Computed values

| Crystal | Case | Functional | Remark | Result |
|---|---|---|---|---|
| a-Al2O3 (7.2 OH/nm²) | reaction Ru(cymene)(chd) → Ru(cymene)* + chd (Ru(cymene)(chd) = (1,3-cyclohexadiene)(p-cymene)ruthenium), slab cell with a surface area of 1.11 nm² | rev-vdW-DF2//r2SCAN+rVV10 | not checked against measurements; one patch of a glass that a learned potential made; other bonds change too; the slab has a lower form | ΔE_rxn (separated reactants → separated products) 2.63 eV |
| clean Mo(110) | reaction MoCl5 → MoCl4* + Cl* at a full inhibitor layer of pivalic acid (bound by tBuCOOH → C5H9O* + O* + ½ H2; 2.6 per nm²), slab cell with a surface area of 1.54 nm² | optB88-vdW//r2SCAN+rVV10 | not checked against measurements; other bonds change too; the inhibitors move aside, over an unknown barrier | ΔEr for forming the adsorbed products from the non-interacting reactants -1.75 eV |
| the reaction Al(Me-amd)(C2H5)* → Al(Me-amd)* + C2H5* on Al/Sc-terminated Al3Sc(111) | Me-amd: N,N'-dimethylacetamidinate | RPBE//rev-vdW-DF2 | this method puts whole depositions too far uphill | reaction energy at infinite separation of the adsorbed species 0.33 eV |
| surface reaction CH3C(O)CHC(CH2)O(ads) → CH3CCHC(CH2)O(ads) + O(ads) on ScSi(010) with mixed Sc/Si termination (c < a < b) | - | rev-vdW-DF2 | not checked against measurements; the program warned about an electronic state | reaction energy at infinite separation of the adsorbed species 0.06 eV |